DFT-r2SCAN gives SnZnO2 in #6 (at 4 GPa) an a of 4.691 Å, a cell length b of 3.284 Å, a unit-cell parameter c of 10.91 Å, a ρ_calc of 6.415 g/cc, an average distance from each atom to its closest neighbor of 2.049 Å and a shortest bond length from Sn to its first coordination sphere of 2.074 Å.
DFT-PBEsol predicts that Ni2CoMn in #47 has an a of 2.461 Å, a cell length b of 3.505 Å, a unit-cell parameter c of 4.939 Å, a ρ_calc of 9.013 g/cc and an average distance from each atom to its closest neighbor of 2.438 Å.